Calculations on Ga₄BPAs₄ (space group Imm2) with WC yield a calculated minimum direct band gap of 0.206 eV. Calculations on Sr₄Ca₂SnGeSe₈ (space group C2/m) (+1.2% shear strain between [001] and [010]) with HSE06 hybrid DFT yield a calculated minimum direct band gap of 2.334 eV.